Simulation summary

Task: estimate the r²SCAN, quasi-harmonic to first order result for Sc16RuGa6Al9 in #225.
Answer: direction-averaged linear expansion coefficient α_L(300 K) computed with the r2SCAN functional 13.3 10⁻⁶/K, average linear thermal expansion coefficient from 300 to 1000 K calculated with r2SCAN 14.3 10⁻⁶/K, Grüneisen γ (300 K, r²SCAN) 1.61 and α_V B_T (300 K, r²SCAN) 3.29 MPa/K

Q: What does HSE06 give for Lu2ScCr6N9 in #148?
A: The volume is 10.0 Å^3/atom.

Task: estimate the r²SCAN+rVV10 result for LiSbF6 in #148.
Answer: net spin moment 0.00 μB per atom

Task: estimate the r²SCAN result for Al3Sn2F17 in #12.
Answer: crystallographic density D_x 4.19 g cm⁻³, E_hull (compound itself excluded from the hull) 66 meV/atom and E_coh per atom 4.70 eV atom⁻¹

Q: What does r²SCAN give for Mg3Hf5B8 in #187?
A: The volume is 13.0 Å^3/atom.

Task: estimate the r²SCAN+rVV10 result for RhVS3 in #148.
Answer: E_f -0.86 eV atom⁻¹

Q: What does PBEsol give for Li2Pd2H in Cmce?
A: The K_0 is 81 GPa.

Q: What does r²SCAN give for MgAlNbWN4 in #156?
A: The volume is 9.7 Å^3/atom.

Task: estimate the r²SCAN+rVV10 result for MgSb2SiTe6 in P-1.
Answer: E_f -0.28 eV atom⁻¹

Task: estimate the HSE06 result for Na2BeO2 in #69.
Answer: calculated direct gap E_g^dir 4.75 eV

Task: estimate the r²SCAN+rVV10 result for SnIr2O7 in Cmc21.
Answer: crystallographic density D_x 8.91 g cm⁻³, E_hull (compound itself excluded from the hull) 121 meV/atom, E_coh per atom 4.92 eV atom⁻¹ and DOS at E_F 0.18 per eV per atom

Q: What does r²SCAN give for Ba2SrAl2N4 in #15?
A: The crystallographic density D_x is 5.27 g cm⁻³, the E_hull (compound itself excluded from the hull) is 65 meV/atom and the E_coh per atom is 4.67 eV atom⁻¹.

Task: estimate the r²SCAN+rVV10 result for SnReCl6 in #147.
Answer: volume 27.6 Å^3/atom

Q: What does r²SCAN give for MgRu2O5 in Imm2?
A: The E_f is -1.50 eV atom⁻¹.

Q: What does r²SCANh give for PrY3H6 in #164 (remark: 4f moments left out; the magnetic order is undecided)?
A: The net spin moment is 0.00 μB per atom.

Task: estimate the HSE06 result for Mg2P2O7 in #138.
Answer: calculated energy gap 6.75 eV

Task: estimate the r²SCAN+U result for CaTiP2O6 in #4.
Answer: crystallographic density D_x 3.06 g cm⁻³ and E_hull (compound itself excluded from the hull) 86 meV/atom

Task: estimate the r²SCAN+rVV10 result for CuIn3Te5 in #156.
Answer: E_f -0.35 eV atom⁻¹

Q: What does r²SCAN give for BaVC in P4mm?
A: The E_f is -0.34 eV atom⁻¹.

Task: estimate the r²SCAN result for Y5Fe4CoB5 in #85.
Answer: crystallographic density D_x 5.45 g cm⁻³, E_hull (compound itself excluded from the hull) 37 meV/atom, E_coh per atom 5.32 eV atom⁻¹ and DOS at E_F 0.57 per eV per atom

Task: estimate the r²SCAN+rVV10 result for ScVWO7 in P-1.
Answer: volume 12.4 Å^3/atom

Task: estimate the r²SCAN+rVV10 result for PtGa2SiS6 in #14.
Answer: volume 23.0 Å^3/atom

Q: What does HSE06 give for W4ON5 in #8?
A: The maximum local magnetic moment is 0.39 μB, the magnetic polarization J is 0.00 T and the min(E_non-FM) − E_FM is -0.9 meV per magnetic atom.

Q: What does r²SCAN+D4 give for ZrSi2S6 in #10?
A: The volume is 26.5 Å^3/atom.

Task: estimate the r²SCAN result for PbSi6 in #164.
Answer: volume 22.1 Å^3/atom

Q: What does r²SCAN give for PdB in #2?
A: The crystallographic density D_x is 8.50 g cm⁻³, the E_hull (compound itself excluded from the hull) is 104 meV/atom, the E_coh per atom is 5.25 eV atom⁻¹ and the DOS at E_F is 0.26 per eV per atom.

Q: What does r²SCAN+U give for TaWO5 in #11?
A: The E_f is -2.61 eV atom⁻¹.

Task: estimate the r²SCAN result for PbMg2O4 in #74.
Answer: volume 12.3 Å^3/atom

Task: estimate the r²SCAN+rVV10 result for K3Ag3As2 in #166.
Answer: net spin moment 0.00 μB per atom

Task: estimate the r²SCAN+U result for MnFe2F8 in #65.
Answer: K_0 80 GPa

Task: estimate the PBEsol result for NaSrAuHgAs2 in #51.
Answer: net spin moment 0.00 μB per atom

Q: What does r²SCAN+U give for CrRuO4 in #109?
A: The volume is 10.3 Å^3/atom.